cubic cesium auride (110) on an orthorhombic silver copper sulfide (110) substrate, lattice match 2 by r²SCAN+rVV10 with HSE06 band edges => valence-band offset (CsAu minus AgCuS) -0.127 eV, conduction-band offset (CsAu minus AgCuS) -0.185 eV
orthorhombic Ag₅SbS₄(010) on a hexagonal BaAgP(112̄0) substrate by r²SCAN+rVV10 with HSE06 band edges => valence-band offset (Ag₅SbS₄ minus BaAgP) -1.14 eV, conduction-band offset (Ag₅SbS₄ minus BaAgP) -0.399 eV
orthorhombic zinc monoantimonide (001) on a rhombohedral Bi₂GeTe₄(0001) substrate by r²SCAN+rVV10 with HSE06 band edges => valence-band offset (ZnSb minus Bi₂GeTe₄) 0.653 eV
rhombohedral Ca₂AsI(101̄4) on a cubic indium phosphide (110) substrate by r²SCAN+rVV10 with HSE06 band edges => valence-band offset (Ca₂AsI minus InP) 0.0101 eV, conduction-band offset (Ca₂AsI minus InP) 0.732 eV
hexagonal aluminum nitride (101̄0) on a tetragonal InPS₄(100) substrate by r²SCAN+rVV10 with HSE06 band edges => valence-band offset (AlN minus InPS₄) -0.689 eV, conduction-band offset (AlN minus InPS₄) 1.49 eV
monoclinic magnesium tungstate (010) on a titanium dioxide (100) (P4₂/mnm) substrate by r²SCAN+rVV10 with HSE06 band edges => valence-band offset (MgWO₄ minus TiO₂) 0.0104 eV, conduction-band offset (MgWO₄ minus TiO₂) 1.45 eV
monoclinic LSO(201̄) on an orthorhombic tin monosulfide (100) substrate by r²SCAN+rVV10 with HSE06 band edges => valence-band offset (Lu₂SiO₅ minus SnS) -2.75 eV, conduction-band offset (Lu₂SiO₅ minus SnS) 2.54 eV
P63/mmc BN(0001) on I4/mmm Ba2SnO4(001) by r²SCAN+rVV10 with HSE06 band edges => valence-band offset (BN minus Ba₂SnO₄) -1.44 eV, conduction-band offset (BN minus Ba₂SnO₄) -0.344 eV
tetragonal silver aluminum sulfide (110) on a tetragonal zinc germanium phosphide (110) substrate by r²SCAN+rVV10 with HSE06 band edges => valence-band offset (AgAlS₂ minus ZnGeP₂) -1.21 eV, conduction-band offset (AgAlS₂ minus ZnGeP₂) 0.110 eV
Fm-3m CaO(100) on Fd-3m Ge(110), fit 2 by r²SCAN+rVV10 with HSE06 band edges => valence-band offset (CaO minus Ge) -2.56 eV, conduction-band offset (CaO minus Ge) 2.08 eV
Amm2 BaTiO3(100) on P63/mmc InSe(0001) by r²SCAN+rVV10 with HSE06 band edges => valence-band offset (BaTiO₃ minus InSe) -1.64 eV, conduction-band offset (BaTiO₃ minus InSe) 0.755 eV
tetragonal lutetium orthovanadate (100) on a hexagonal molybdenum ditelluride (0001) substrate by r²SCAN+rVV10 with HSE06 band edges => valence-band offset (LuVO₄ minus MoTe₂) -3.36 eV, conduction-band offset (LuVO₄ minus MoTe₂) -0.142 eV